{"formula": "Ba3SiI2", "sg": "Immm", "xc": "r2SCAN+D3(BJ)", "density of states within about 0.2 eV of the Fermi level [states/eV per atom]": 0.146}
{"formula": "MoNi3", "sg": "R-3m", "xc": "HSEsol", "calculated band gap [eV]": 0.00}
{"formula": "Au₆Pd₂Ru", "sg": "Immm", "xc": "PET-OMat-S (machine-learned potential)", "bulk modulus [GPa]": 147}
{"formula": "Bi₄STe₅", "sg": "Cm", "xc": "rev-vdW-DF2", "volume [Å³/atom]": 33.5}
{"formula": "C₈H₆N₂O₂S₄", "sg": "P1̄", "case": "at 1.5 GPa", "xc": "HSE06+D3", "calculated smallest direct gap [eV]": 1.829}
{"formula": "CaO₂", "sg": "I4/mmm", "observed": "formation enthalpy -157.5 kcal/mol", "xc": "SCAN", "remark": "doubtful: it includes the strain energy of another functional's geometry", "energy of formation [eV/atom]": -2.17}
{"formula": "Au₂CoSn", "sg": "F4̄3m", "xc": "DFT (r2SCAN)", "energy of formation [eV/atom]": 0.18}
{"formula": "Ag₃AuCd₂O₈", "sg": "P1̄", "case": "-1.2% biaxial strain in the (010) plane", "xc": "DFT (PBEsol)", "volume [Å³/atom]": 12.2}
{"formula": "C₄H₄N₆Te₅", "sg": "P2₁/c", "xc": "DFT-LDA", "calculated smallest direct gap [eV]": 0.496}
{"formula": "ScRhCoSi2", "sg": "C2", "xc": "DFT (r2SCAN)", "calculated band gap [eV]": 0.00}
{"formula": "Mg₂NY₆", "sg": "Fm3̄m", "case": "-1.6% biaxial strain in the (001) plane", "xc": "DFT (PBEsol)", "density of states within about 0.2 eV of the Fermi level [states/eV per atom]": 1.197, "energy relative to the unstrained cell [meV/atom]": 4.212, "mean in-plane stress, positive in tension [GPa]": -1.601}
{"formula": "Ge₄Si", "sg": "R3̄m", "case": "+2% biaxial strain in the (11-20) plane, other dimensions held", "xc": "DFT (PBEsol)", "energy relative to the unstrained cell [meV/atom]": 9.201, "mean in-plane stress, positive in tension [GPa]": 3.349}